HSE predicts that an O vacancy near the interface of SiO2 on the polar faces of GaN (6.1 Å into the amorphous SiO2 from interface 1, the Ga face, (0001), of GaN against SiO2, total charge +1, reaction: Si-H-Si → Si-Si + H on a nearby anion) (remark: one path at one site in one model; the products have a lower arrangement; not checked against measurements) has a reaction energy (negative = exothermic) of 1.24 eV.
RPBE predicts that a Ga dangling bond (backed by three N) near the interface of SiO2 on the polar faces of Al0.25Ga0.75N (0.6 Å into the Al0.25Ga0.75N from interface 1, the metal face, (0001), of Al0.25Ga0.75N against SiO2, total charge 0, reaction: among the atoms of Ga-H + HF, a step that breaks Ga-H and O-H and forms Al-F, Ga-O, Ga-O and H-H) (remark: one path at one site in one model; may include a change elsewhere in the stack; not checked against measurements) has a reaction energy (negative = exothermic) of 0.34 eV.
HSE predicts that a threefold-coordinated Ga with a dangling bond, bonded to two As and one O, near the interface of Al2O3 on the cation-terminated In0.5Ga0.5As(001) surface (0.5 Å into the In0.5Ga0.5As from interface 2, the lower cation-terminated (001) face of In0.5Ga0.5As against Al2O3, total charge 0, reaction: among the atoms of Ga-H + H′2, a step that breaks In-H and H-H and forms Ga-H, In-O and H-H) (remark: one path at one site in one model; the reactants have a lower arrangement; not checked against measurements) has a reaction energy (negative = exothermic) of -0.53 eV.
HSE gives missing O atom near the interface of amorphous Al2O3 with amorphous SiO2 (6.1 Å into the amorphous SiO2 from interface 1, total charge 0, reaction: among the atoms of Si-Si + H2O, a step that breaks O-H and forms Si-H) (remark: one path at one site in one model; may include a change elsewhere in the stack; the start is hardly a minimum; not checked against measurements) a reaction energy (negative = exothermic) of -3.44 eV.
HISS gives a Si DB backed by three O atoms near the Si(110)/SiO2 interface (4.3 Å into the amorphous SiO2 from interface 2, total charge 0, reaction: Si-H + H′2 → Si-H′ + HH′) (remark: one path at one site in one model; the same calculation in HSE06 missed its lab check) a reaction energy (negative = exothermic) of -0.09 eV.
r²SCAN gives a C dangling bond (backed by three Si) near the interface of SiO2 on the polar faces of 4H-SiC (0.8 Å into the 4H-SiC from interface 2, the C face, (000-1), of 4H-SiC against SiO2, total charge +1, reaction: among the atoms of C-H + H in a bond of the channel, a step that breaks C-H and Si-H and forms C-H and C-Si) (remark: one path at one site in one model; the products have a lower arrangement; the same calculation in HSE06 missed its lab check) a reaction energy (negative = exothermic) of 0.06 eV.
r2SCAN+rVV10 gives a threefold-coordinated O with a dangling bond (bonded to three Hf) near the a-HfO2/monolayer-WS2 interface (1.8 Å into the amorphous HfO2 from interface 1, total charge 0, reaction: O-H + H′2 → O-H′ + HH′) (remark: one path at one site in one model; an end point may not be fully relaxed; the path dips below its end; not checked against measurements) a reaction energy (negative = exothermic) of 0.00 eV.
RPBE predicts that a near-interfacial As-centered dangling bond (back-bond atoms: 2 Ga) in Al2O3-covered, As-terminated GaAs(001) (0.7 Å into the GaAs from interface 1, the upper As-terminated (001) face of GaAs against Al2O3, total charge 0, reaction: As-H + H′2 → As-H′ + HH′) (remark: one path at one site in one model; an end point may not be fully relaxed; the path dips below its end; not checked against measurements) has a reaction energy (negative = exothermic) of -0.02 eV.
HISS predicts that a Ga dangling bond with two Sb and one O back-bond near the Al2O3/Ga-terminated GaSb(001) interface (0.2 Å into the GaSb from interface 1, the upper cation-terminated (001) face of GaSb against Al2O3, total charge 0, reaction: Ga• + HF → Ga-F + H) (remark: one path at one site in one model; the released atom ends up bonded, not free; an end point may not be fully relaxed; the path dips below its start; the reactants have a lower arrangement; the products have a lower arrangement; not checked against measurements) has a reaction energy (negative = exothermic) of -0.44 eV.
r2SCAN+rVV10 predicts that an O vacancy near the interface of amorphous HfO2 on monolayer MoS2 (6.1 Å into the amorphous HfO2 from interface 1, total charge +2, reaction: H in the O vacancy + H on a nearby anion → the vacancy + H2) (remark: one path at one site in one model; the reactants have a lower arrangement; the products have a lower arrangement; not checked against measurements) has a reaction energy (negative = exothermic) of 0.22 eV.
r²SCAN gives regular Si–O bond, near-interface, SiO2 on Si0.75Ge0.25(001), strained to Si (0.8 Å into the amorphous SiO2 from interface 1, total charge 0, reaction: among the atoms of Si-O + HCl, a step that breaks Cl-H and forms Si-Cl and O-H) (remark: one path at one site in one model; not checked against measurements) a reaction energy (negative = exothermic) of 1.24 eV.